Calculated properties

Crystal	Space group	System	Theory	Remark	Result
monoclinic Br1 Ga1 Po1	P2<sub>1</sub>/c	Ga-site Mg (Mg<sub>Ga</sub>)	DFT-HSE06	further charges may be stable	acceptor ionization energy (0/-) 0.64 eV; transition level ε(0/-) measured down from the CBM 1.55 eV
(001) tetragonal As1 Nd1 O1 Ru1 surface	P4/nmm	As-terminated, with 2 Ru beneath	DFT-r2SCAN	-	work function Φ 5.1 eV